DFT results

am-InGaZnO4, O atom (bonded to 1 Ga and 2 Zn; to 1 In, 1 Ga and 2 Zn without the defect; 3.58 Å from the defect) at interstitial H (charge -1; as H on metal; nearest metals Zn at 1.7 Å, Zn at 1.8 Å, Ga at 3.0 Å, Ga at 3.0 Å and Zn at 3.2 Å) by r2SCAN (remark: such values missed their lab check; a learned potential made the glass; usually not the lowest form at this charge; the sign means little, as η is near 1) -> C_Q(¹⁷O) -2.42 MHz, EFG asymmetry parameter η 0.91